Relaxed structures from a DFT study of a neutral Te atom on Ge's site in Cl-covered Ge(001)-2×1

They can include metastable forms and reference structures, such as a clean host or a free molecule. Learned potentials proposed many of the starting structures, and made any amorphous part.

A slab (Cl8Ge111H16Te), relaxed in r2SCAN+rVV10 with the first 32 atoms held:
136
Lattice="11.3144 0 0 0 11.3144 0 0 0 35" pbc="T T F"
H 3.415 0.586 6
H 9.072 0.586 6
H 5.071 2.242 6
H 10.728 2.242 6
H 0.586 3.415 6
H 6.244 3.415 6
H 2.242 5.071 6
H 7.899 5.071 6
H 3.415 6.244 6
H 9.072 6.244 6
H 5.071 7.899 6
H 10.728 7.899 6
H 0.586 9.072 6
H 6.244 9.072 6
H 2.242 10.728 6
H 7.899 10.728 6
Ge 4.243 1.414 7
Ge 9.9 1.414 7
Ge 1.414 4.243 7
Ge 7.072 4.243 7
Ge 4.243 7.072 7
Ge 9.9 7.072 7
Ge 1.414 9.9 7
Ge 7.072 9.9 7
Ge 0 0 8.414
Ge 5.657 0 8.414
Ge 2.829 2.829 8.414
Ge 8.486 2.829 8.414
Ge 0 5.657 8.414
Ge 5.657 5.657 8.414
Ge 2.829 8.486 8.414
Ge 8.486 8.486 8.414
Ge 1.416 1.416 9.83
Ge 7.092 1.374 9.804
Ge 4.248 4.248 9.837
Ge 9.919 4.237 9.82
Ge 1.374 7.092 9.804
Ge 7.071 7.071 9.824
Ge 4.237 9.919 9.82
Ge 9.902 9.902 9.839
Ge 5.677 2.773 11.199
Ge 2.772 5.677 11.198
Ge 8.557 5.711 11.223
Ge 5.711 8.557 11.223
Ge 2.836 0.015 11.257
Ge 8.5 0.001 11.265
Ge 0.015 2.836 11.257
Ge 0.001 8.5 11.265
Ge 7.294 4.08 12.512
Ge 4.079 7.293 12.512
Ge 4.252 1.421 12.686
Ge 9.93 1.413 12.679
Ge 1.421 4.252 12.686
Ge 9.903 7.115 12.711
Ge 1.413 9.931 12.679
Ge 7.115 9.903 12.711
Te 5.138 5.138 13.562
Ge 2.757 2.757 14.118
Ge 11.31 5.659 14.096
Ge 5.659 11.31 14.097
Ge 11.294 11.294 14.112
Ge 8.573 2.821 14.157
Ge 8.433 8.433 14.172
Ge 2.821 8.573 14.157
Ge 6.924 6.924 15.421
Ge 7.085 1.413 15.498
Ge 1.412 7.085 15.498
Ge 9.88 9.881 15.497
Ge 1.369 1.369 15.561
Ge 9.919 4.291 15.59
Ge 4.291 9.919 15.59
Ge 4.074 4.075 15.71
Ge 8.504 0.009 16.919
Ge 8.473 5.746 16.947
Ge 0.009 8.504 16.919
Ge 5.746 8.474 16.947
Ge 2.846 0.014 16.984
Ge 0.013 2.846 16.984
Ge 5.727 2.817 16.976
Ge 2.816 5.727 16.977
Ge 4.283 1.44 18.389
Ge 9.888 1.414 18.365
Ge 1.439 4.283 18.39
Ge 7.108 4.273 18.368
Ge 4.273 7.108 18.368
Ge 9.947 7.101 18.367
Ge 1.414 9.889 18.365
Ge 7.101 9.947 18.367
Ge 5.715 0.045 19.802
Ge 8.475 2.822 19.787
Ge 2.884 2.884 19.789
Ge 5.648 5.648 19.776
Ge 0.044 5.715 19.802
Ge 2.822 8.476 19.787
Ge 8.54 8.541 19.767
Ge 11.302 11.302 19.772
Ge 1.433 1.433 21.099
Ge 9.918 4.263 21.115
Ge 7.096 7.096 21.095
Ge 4.263 9.918 21.116
Ge 7.089 1.445 21.295
Ge 4.269 4.27 21.289
Ge 1.445 7.089 21.295
Ge 9.919 9.92 21.279
Ge 2.847 0.024 22.486
Ge 0.024 2.848 22.486
Ge 8.5 5.682 22.488
Ge 5.682 8.5 22.488
Ge 8.509 0.024 22.731
Ge 5.681 2.859 22.745
Ge 2.858 5.681 22.745
Ge 0.023 8.509 22.731
Ge 4.197 1.375 24.036
Ge 9.989 1.5 24.037
Ge 1.374 4.197 24.036
Ge 7.156 4.34 24.049
Ge 9.856 7.031 24.033
Ge 4.34 7.156 24.049
Ge 7.031 9.857 24.033
Ge 1.5 9.989 24.037
Ge 0.545 0.545 25.296
Ge 2.326 2.326 25.295
Ge 9.034 3.376 25.288
Ge 10.815 5.157 25.284
Ge 6.211 6.211 25.313
Ge 7.991 7.991 25.295
Ge 3.376 9.034 25.288
Ge 5.157 10.815 25.284
Cl 0.02 0.02 27.314
Cl 5.683 0.027 27.302
Cl 2.855 2.855 27.311
Cl 8.516 2.853 27.308
Cl 0.027 5.684 27.302
Cl 5.691 5.691 27.334
Cl 2.853 8.517 27.309
Cl 8.527 8.528 27.307

A slab (Cl7Ge111H16Te), relaxed in r2SCAN+rVV10 with the first 32 atoms held:
135
Lattice="11.3144 0 0 0 11.3144 0 0 0 35" pbc="T T F"
H 3.415 0.586 6
H 9.072 0.586 6
H 5.071 2.242 6
H 10.728 2.242 6
H 0.586 3.415 6
H 6.244 3.415 6
H 2.242 5.071 6
H 7.899 5.071 6
H 3.415 6.244 6
H 9.072 6.244 6
H 5.071 7.899 6
H 10.728 7.899 6
H 0.586 9.072 6
H 6.244 9.072 6
H 2.242 10.728 6
H 7.899 10.728 6
Ge 4.243 1.414 7
Ge 9.9 1.414 7
Ge 1.414 4.243 7
Ge 7.072 4.243 7
Ge 4.243 7.072 7
Ge 9.9 7.072 7
Ge 1.414 9.9 7
Ge 7.072 9.9 7
Ge 0 0 8.414
Ge 5.657 0 8.414
Ge 2.829 2.829 8.414
Ge 8.486 2.829 8.414
Ge 0 5.657 8.414
Ge 5.657 5.657 8.414
Ge 2.829 8.486 8.414
Ge 8.486 8.486 8.414
Ge 1.414 1.414 9.819
Ge 7.071 1.414 9.824
Ge 4.243 4.243 9.824
Ge 9.9 4.243 9.818
Ge 1.414 7.071 9.824
Ge 7.072 7.072 9.818
Ge 4.243 9.9 9.818
Ge 9.9 9.9 9.824
Ge 2.829 0 11.228
Ge 8.486 0.001 11.238
Ge 0 2.829 11.228
Ge 5.657 2.828 11.237
Ge 2.828 5.657 11.237
Ge 8.486 5.658 11.227
Ge 0.001 8.486 11.238
Ge 5.658 8.486 11.227
Ge 4.238 1.41 12.645
Ge 9.905 1.418 12.645
Ge 1.41 4.238 12.645
Ge 7.074 4.247 12.642
Ge 4.248 7.074 12.642
Ge 9.896 7.068 12.645
Ge 1.419 9.905 12.645
Ge 7.068 9.896 12.645
Ge 0.007 0.007 14.059
Ge 2.822 2.822 14.06
Ge 8.491 2.837 14.056
Ge 5.663 5.663 14.057
Ge 11.309 5.651 14.059
Ge 2.837 8.491 14.056
Ge 8.481 8.48 14.059
Ge 5.651 11.309 14.059
Ge 1.414 1.414 15.494
Ge 7.071 1.417 15.451
Ge 4.242 4.242 15.452
Ge 9.899 4.244 15.491
Ge 1.417 7.071 15.451
Ge 7.072 7.072 15.491
Ge 4.244 9.898 15.491
Ge 9.901 9.901 15.453
Ge 8.486 0.003 16.857
Ge 5.655 2.828 16.859
Ge 11.312 2.83 16.915
Ge 2.828 5.655 16.859
Ge 8.486 5.66 16.916
Ge 0.003 8.486 16.857
Ge 5.66 8.486 16.916
Ge 2.83 11.312 16.915
Ge 4.264 1.431 18.301
Ge 9.879 1.394 18.301
Ge 7.05 4.223 18.297
Ge 1.431 4.264 18.301
Ge 4.223 7.05 18.297
Ge 9.927 7.092 18.297
Ge 1.394 9.878 18.301
Ge 7.092 9.927 18.297
Ge 5.69 0.031 19.725
Ge 8.454 2.802 19.714
Ge 2.851 2.851 19.711
Ge 5.625 5.625 19.712
Ge 0.031 5.69 19.725
Ge 2.802 8.454 19.714
Ge 8.524 8.524 19.703
Ge 11.286 11.286 19.717
Ge 1.412 1.412 21.047
Ge 9.898 4.239 21.043
Ge 7.079 7.079 21.018
Ge 4.239 9.898 21.043
Ge 7.073 1.428 21.221
Ge 4.234 4.234 21.201
Ge 1.428 7.072 21.221
Ge 9.902 9.902 21.215
Ge 11.308 2.826 22.431
Ge 8.489 5.683 22.414
Ge 5.683 8.489 22.414
Ge 2.826 11.308 22.431
Ge 8.499 0.015 22.67
Ge 5.634 2.835 22.677
Ge 2.835 5.634 22.677
Ge 0.015 8.499 22.67
Ge 4.17 1.345 23.978
Ge 9.969 1.488 23.995
Ge 1.345 4.17 23.978
Ge 7.146 4.342 23.963
Ge 9.87 6.976 23.958
Ge 4.342 7.146 23.963
Ge 6.976 9.87 23.958
Ge 1.487 9.969 23.995
Ge 2.308 2.308 25.23
Ge 9.009 3.368 25.242
Ge 8.07 8.07 25.203
Ge 3.368 9.009 25.241
Ge 0.536 0.536 25.258
Ge 10.797 5.115 25.251
Ge 5.115 10.797 25.251
Te 6.194 6.194 25.704
Cl 2.889 2.888 27.228
Cl 8.647 8.646 27.196
Cl 0.034 0.034 27.292
Cl 8.405 2.893 27.257
Cl 11.304 5.688 27.264
Cl 2.892 8.404 27.257
Cl 5.688 11.304 27.264
